{"compound": "monolayer of TaOI2 isostructural with NbOI2", "system": "structural relaxation initialized in a polar state", "method": "DFT (LDA)", "remark": "the same calculation in r2SCAN+rVV10 missed its lab check; it has no polar well", "chain-axis polar displacement of the metal ions [Å]": 0.000}
{"compound": "isolated slab with 6 metal-atom layers built from bulk ferroelectric Pca21 HfO2 in the (100) orientation", "system": "polar axis c, 1×2 cell, bare, 1 Zr for Hf per 51 Å² cell, dopants in the outermost cation layer", "method": "r2SCAN+rVV10", "remark": "this method missed its lab check", "segregation energy from the film's middle (negative if favorable) [eV per Zr]": -0.150}
{"compound": "cyclic CCHCHCHCH adsorbed on Al-terminated Ni2Al3(10-11)", "method": "RPBE//rev-vdW-DF2", "remark": "the same calculation in rev-vdW-DF2 missed its lab check", "formation energy relative to CH4(g) and H2(g) [eV]": 6.07}
{"compound": "In2O3 in the amorphous state", "system": "O atom (bonded to 3 In; 3.54 Å from the defect) at an O vacancy (charge 0; the missing O was bonded to 4 In; nearest metals In at 1.8 Å, In at 1.9 Å, In at 2.2 Å, In at 2.9 Å and In at 3.5 Å)", "method": "DFT (r2SCAN)", "remark": "not checked against measurements; a learned potential made the glass; it may ionize in a larger cell; with the core hole its sign may differ", "O 1s binding energy shift in the initial-state approximation, relative to the O mean in the pristine film [eV]": -0.29, "O 1s binding energy shift in the initial-state approximation, relative to the same atom without the defect [eV]": -0.11}
{"compound": "O diffusion toward the bulk at the Ru(10-10) surface", "system": "10.1 at./nm² of adsorbed O (7 per simulation cell), weakest-bound atom migrating from the shallower (≤ 2.15 Å) to the deeper (2.15–4.3 Å) subsurface region, most stable site in each, others as surface spectators", "method": "r2SCAN+rVV10 on rescaled rev-vdW-DF2 geometries", "remark": "not checked against measurements; the saddle leads to a state with another adatom moved", "ZPE-uncorrected overall barrier [eV]": 2.13}
{"compound": "Cu substituting for Sc at the Σ3 (112)[1-10] symmetric tilt grain boundary in L12 Al3Sc", "system": "1.22 solute atoms per nm²", "method": "DFT (r2SCAN)", "remark": "the solute changed the boundary's structure", "minimum Cu-Al distance [Å]": 2.63, "minimum Cu-Sc distance [Å]": 2.92, "Bader charge qB of the Cu impurity [e]": -0.85, "GB expansion along the plane normal, referenced to the clean GB [Å]": -0.02}
{"compound": "amorphous Si3N4 with 4.3 NH2 and 4.3 NH per nm²", "system": "etch step (*N)3Si(OH) + H2O(g) + H2O(g) → (*N)2Si(OH)2 + *NH + H2O(g) (H2O breaking the Si-N back bond, with a second H2O as the proton's relay), at the Si that starts bonded to O at 1.65, N at 1.74, N at 1.75 and N at 1.77 Å, whose 1.75 Å bond breaks, 1.16 nm² cell", "method": "rev-vdW-DF2//r2SCAN+rVV10", "remark": "not checked against measurements; its edge-sharing tetrahedra may be unusually reactive; one patch of a glass that a learned potential made; one site of one small amorphous model; the surface is metastable, as it has a lower form", "energy of reaction for infinitely separated reactants and products [eV]": -0.56, "energy of the adsorbed products relative to the separated reactants [eV]": -1.01, "E_des of the gaseous product [eV]": 0.45}
{"compound": "Si2H6* dissociation to 2 SiH3* on the Si-terminated (112) surface of tetragonal MoSi2 with 8.1 Cl adatoms per nm²", "system": "cell cross-section 1.24 nm^2", "method": "rev-vdW-DF2", "remark": "not checked against measurements; the surface itself rearranges; the layer rearranges into a higher form than its reference, and a lower one may exist; the layer has a lower arrangement that the search missed; may include a further rebuilding of the surface", "ΔrE for separately adsorbed species [eV]": 0.66}
{"compound": "cubic Y2O3", "space_group": "Ia-3", "system": "interstitial As, in the lowest form on its migration path", "method": "hybrid DFT (HSE06)", "remark": "not checked against measurements", "relaxation volume in charge state +3 with the Fermi level at the valence band maximum [Å³]": 12.9, "relaxation volume at charge +3, Fermi level at the bottom of the conduction band [Å³]": 26.8}
{"compound": "bare amorphous HfO2", "system": "C atom (in CH3O; bonded to 3 H and O) of reacted MeOH (split into CH3O (on Hf) and H (on O)), coverage 0.84 per nm²", "method": "r2SCAN ΔSCF on r2SCAN+rVV10 geometries", "remark": "not checked against measurements; one small patch, and a learned potential made the glass; other products may be lower", "BE(C 1s) − BE(1s of C bonded to 3 H and O in gaseous MeOH) [eV]": -1.44, "initial-state part of the C 1s shift (relative to C bonded to 3 H and O in gaseous MeOH) [eV]": 0.14, "final-state (screening) part of the C 1s shift (relative to C bonded to 3 H and O in gaseous MeOH) [eV]": -1.58}
{"compound": "Si(100)-(2×1) dimer rows capped with one Cl per dimer atom, 3.4 Cl per nm² swapped for F", "system": "one impact of a neutral 25 eV Ar atom, normal incidence, impact parameter 1.55 Å to F (1.5 Å above the top) and 1.89 Å to Si (at the top), slab at 0 K, depths below the host's highest atom, negative above it", "method": "r2SCAN molecular dynamics", "remark": "one trajectory, not a mean", "instantaneous penetration depth of the projectile at 1.2 fs [Å]": -4.55, "instantaneous penetration depth of the projectile at 7.1 fs [Å]": -3.90, "instantaneous penetration depth of the projectile at 13 fs [Å]": -3.26, "instantaneous penetration depth of the projectile at 19 fs [Å]": -2.62, "instantaneous penetration depth of the projectile at 25.2 fs [Å]": -2.00, "instantaneous penetration depth of the projectile at 31.8 fs [Å]": -1.38}
{"compound": "3C-SiC", "space_group": "F-43m", "system": "Cr on Si's site, 3C polytype, charge +1, spin 1/2, about D2d symmetry, nucleus: Cr with 4 C at 1.89 to 1.90 Å, part of the defect and with the most spin", "method": "r2SCAN on HSE06 geometries", "remark": "not checked against measurements", "chromium-53 nuclear quadrupole coupling constant (NQCC) [MHz]": -22.6}